Computed values

cubic Cr1 Cs2 F6 Na1 in Fm-3m
functional: PBEsol+DMFT
maximum long-time d-shell magnetic moment in the paramagnetic phase: 2.936 μB
maximum instantaneous local moment of a d shell: 3.016 μB